tetragonal CaB<sub>2</sub>H<sub>8</sub> (P4<sub>2</sub>/m), neutral vacancy on the Ca sublattice (VCa), 44 atoms/cell | GGA-PBEsol | total spin moment per cell 2 Bohr magnetons | highest spin moment of any atom 0.072 Bohr magnetons
hexagonal ScPd<sub>2</sub>Sn (P6<sub>3</sub>/mmc) | r2SCAN+SOC | density of states within about 0.2 eV of the Fermi energy 0.467 states/eV per atom
rhombohedral BaSrIrGa (R3m) | r²SCAN | length of lattice vector a 4.359 Å | c lattice constant 25.58 Å | ρ<sub>calc</sub> 5.763 g/cc | average distance from each atom to its closest neighbor 2.897 Å | closest atom–atom distance 2.517 Å
Rh<sub>3</sub>Ni<sub>4</sub>, (001)-oriented slab, film thickness ~12 Å, {100}-oriented with respect to the parent cubic axes, Ru in place of the outermost Rh | PBEsol+DMFT | largest long-lived d-shell local moment in the paramagnetic state 0.348 Bohr magnetons | max. d-shell μ<sub>inst</sub> 1.671 Bohr magnetons | quasiparticle mass renormalization 1.675
trigonal Au<sub>3</sub>Ag<sub>7</sub>Sn (P3m1) | r²SCAN | length of lattice vector a 5.761 Å | c lattice constant 7.196 Å
tetragonal BaBiS<sub>2</sub>F (100) surface (P4/nmm), 6.3-Å-thick slab | HISS+SOC | theoretical band-gap energy 0.3 eV
orthorhombic W<sub>2</sub>B<sub>3</sub> (Imm2) | N12 | heat of formation -0.4 eV per atom
Y3Ag2Al (P4/mmm), (110) surface, 5.0 Å film | r²SCAN | density of states within about 0.2 eV of the Fermi energy 1.288 states/eV per atom
trigonal trigermanium tetranitride (Ge<sub>3</sub>N<sub>4</sub>) (P31c) | rMS-RPBEl | theoretical largest E<sub>g</sub> near the Fermi energy 2.544 eV | theoretical energy separation between the highest filled and lowest empty states 2.544 eV
orthorhombic Sc<sub>2</sub>SbSe (001) surface (Pmmn), 6.9-Å-thick slab | DFT-LDA (remark: doubtful: it includes the strain energy of another functional's geometry) | surface energy per unit area 1.1 J/m²
Ti<sub>6</sub>Al<sub>2</sub>C, (111)-oriented slab, ca. 14 Å thick, in the ordered crystal's own setting, outermost Al sites occupied by Cd | GGA-PBEsol | average distance from each atom to its closest neighbor 2.243 Å | distance between the outermost atomic planes 12.00 Å | distance from a substituted site to the nearest host atom in the film 2.887 Å
tetragonal Ta<sub>4</sub>FeP (P4/mcc), neutral vacancy on the Fe sublattice (VFe), 24 atoms/cell | HSE | density of states within about 0.4 eV of the Fermi energy 0.547 states/eV per atom